DFT results

Crystal & Space group & System & Functional & ΔE_f [eV] \\
\hline
Zr2Pt3NiSi4 & P-4m2 & neutral Pt vacancy (5-fold site), 40-atom cell, from the pure elements & r2SCAN+rVV10 & 3.58 \\